HSE06 on r2SCAN geometries predicts that an O atom (bonded to 2 Ga and 1 Zn; 3.20 Å from the defect) at interstitial H (charge -1; as a hydroxyl; nearest metals Ga at 2.2 Å, Zn at 2.4 Å, Ga at 2.4 Å, In at 2.9 Å and Ga at 3.0 Å) in InGaZnO4 in the amorphous phase (remark: such values missed their lab check; a learned potential made the glass; metals trap two of the electrons, and in HSE06 such forms are almost never as stable as charge +1; includes a lasting rearrangement of the glass; the sign means little, as η is near 1) has a quadrupole coupling C_Q of ¹⁷O of 4.22 MHz.